DFT results

Formula & Space group & Method & Shear modulus G [GPa] & Young modulus [GPa] \\
\hline
sodium barium aluminum fluoride (NaBaAlF6) & F-43m & r2SCAN & 32 & 83 \\